DFT results

We ran HSE06 on r²SCAN geometries on a Zn atom (bonded to 4 O; 3.76 Å from the defect) at interstitial H (charge -1; as H on metal; nearest metals Zn at 1.6 Å, In at 1.9 Å, Ga at 2.5 Å, Ga at 3.0 Å and Ga at 3.4 Å) in amorphous In-Ga-Zn-O (In:Ga:Zn = 1:1:2) (remark: such values missed their lab check; a learned potential made the glass; usually not the lowest form at this charge; includes a lasting rearrangement of the glass) and found that its zinc-67 quadrupolar coupling C_Q is -28.4 MHz.
When a Zn atom (bonded to 4 O; 3.54 Å from the defect) (the lower in coupling of 2 such) at an O vacancy (charge +2; the missing O was bonded to 1 In and 2 Zn; nearest metals Zn at 2.0 Å, In at 2.1 Å, Zn at 2.4 Å, Zn at 3.4 Å and Zn at 3.4 Å) in amorphous In-Zn oxide (In:Zn = 1:1) is calculated with HSE06 on r²SCAN geometries (remark: such values missed their lab check; a learned potential made the glass; includes a lasting rearrangement of the glass), the zinc-67 quadrupolar coupling C_Q is 16.2 MHz.